Calculated properties

According to RPBE//r²SCAN+rVV10, the reaction O-H* + SiH3(NEt2) → O-SiH3* + HNEt2 (first ligand exchange) on OH-covered a-SiO₂ with 4.1 OH nm⁻² (1.45 nm² slab cell) (remark: r2SCAN+rVV10 missed its lab check on barriers; one patch of a glass that a learned potential made) has an E_a from an intermediate of 0.58 eV, a TS energy vs. separated reactants of 0.61 eV, an E_a,rev (from adsorbed products) of 0.69 eV and an effective energy barrier including the desorption step (largest climb from any state to any later state) of 0.61 eV.
At the RPBE//r²SCAN+rVV10 level, the reaction HfCp2Me2 → Hf(C5H5)2Me* + Me* (HfCp2Me2 = bis(cyclopentadienyl)dimethylhafnium) on clean (111) facet of Pt (lateral cell area: 1.07 nm²) (remark: r2SCAN+rVV10 missed its lab check on barriers; a lower path may exist; its electronic state is in doubt) shows an apparent activation energy relative to the separated reactants of 1.25 eV.
According to ωB97M-V//ωB97X-D3(BJ), the gas-phase DI channel e⁻ + WF₅(NH₂) → 2e⁻ + WF₄(NH₂)⁺ + F (remark: not checked against measurements) has a 0 K thermochemical limit for the reaction of 12.86 eV.
At the rev-vdW-DF2 level, the surface reaction NH(ads) → H(ads) + N(ads) on W(110) (remark: not checked against measurements) shows a ΔE of reaction with adsorbates at infinite separation of -0.22 eV.
According to r²SCAN molecular dynamics, a struck Si lattice atom in Si₃N₄ (β-Si₃N₄ prototype, PKA CN = 4 (N), N = 182 atoms, T = 0 K, v_0 at ≈3° to [1̄010] and 55° to a PKA→neighbor bond, impact parameter b = 0.9 Å for N 3.2 Å downrange, E_PKA = 74 eV, single run) has a displacement of the primary knock-on atom from its lattice site at 37.54 fs of 4.66 Å, a displacement of the primary knock-on atom from its lattice site at 54.43 fs of 5.10 Å, a displacement of the primary knock-on atom from its lattice site at 83.56 fs of 5.33 Å, a displacement of the primary knock-on atom from its lattice site at 123.54 fs of 5.00 Å, a displacement of the primary knock-on atom from its lattice site at 184.74 fs of 4.90 Å and a displacement of the primary knock-on atom from its lattice site at 275.5 fs of 5.61 Å.
At the harmonic transition-state theory on RPBE//rev-vdW-DF2 level, Al(C₂H₅)I₂* → AlI₂* + C₂H₅* on Al-terminated γ-TiAl(110) (remark: the saddle has no imaginary mode on a rigid slab) shows a log10 of the rate constant of the forward reaction in s⁻¹ at 200 °C of 8.6, a log10 of the rate constant of the forward reaction in s⁻¹ at 300 °C of 9.2, a log10 of the rate constant of the forward reaction in s⁻¹ at 400 °C of 9.6, a lg(k_rev/s⁻¹) at 300 °C, site-normalised, unit coverages of 9.3 and a common logarithm of the reaction probability per molecule striking the surface from the gas at 300 °C of -0.7.
At the ωB97M-V//PBE0-D3(BJ) level, the gas-phase reaction Ti(N(CH3)2)2Cl2 → Ti(N(CH3)2)2Cl + Cl (remark: not checked against measurements) shows an enthalpy of reaction at 298 K of 425.8 kJ mol⁻¹.
At the ωB97M-V//ωB97X-D3(BJ) level, gaseous SiFBr3 (name: tribromofluorosilane) shows a change in cation energy upon geometry optimization from the neutral structure of -0.46 eV.
At the r²SCAN level, substitutional N on the O site in amorphous In-Ga-O (In:Ga = 1:5) (charge 0, with N bonded to Ga at 1.92 Å, Ga at 2.00 Å, Ga at 2.03 Å, In at 2.62 Å) (remark: a learned potential made the glass) shows a Bader charge on that N atom of -1.26 e.
At the r²SCAN level, N on O's site in a stack of amorphous ZrO2 between TiN(001) electrodes with 5.2 more O per nm² (9.7 Å from the electrode's outer plane at interface 2, in the amorphous ZrO2, at a site bonded to 4 Zr, 8.6×10¹³ per cm²) (remark: one site in one model; the defect moves or rebonds away from this site; not checked against measurements) shows an E_f at the electrode's E_F (N₂ and O₂ molecule references) of 4.03 eV.
According to transition-state theory on optB88-vdW//r²SCAN+rVV10, the reaction MoCl5 → MoCl4* + Cl* at a full inhibitor layer of ethanol (bound by EtOH → C2H5O* + ½ H2; 6.7 per nm²) on clean (100) surface of TiN (10 Pa gas pressure, 1.78 nm² cell) (remark: not checked against measurements; a product has no bond to the surface, and might desorb; an unconfirmed saddle; each molecule is taken to wait as the bound ion; the adsorbed precursor is ionized, so this holds only at about one per cell; the product can fall back, so it assumes a further step that takes 1 s; with estimated vibrations) has a log10 of the site-normalized net reaction rate in s⁻¹ at 250 °C, with competing channels neglected of -2.8, a log10 of the site-normalized net reaction rate in s⁻¹ at 400 °C, with competing channels neglected of -5.2 and a log10 of the site-normalized net reaction rate in s⁻¹ at 550 °C, with competing channels neglected of -7.0.
At the RPBE on r²SCAN geometries level, Nb interstitial in a-Ti₃₇Al₂₇C₃₆ (relaxed from the largest voids, site-averaged) (remark: not checked against measurements; a learned potential made the glass) shows a solution energy relative to bulk Nb of 0.05 eV.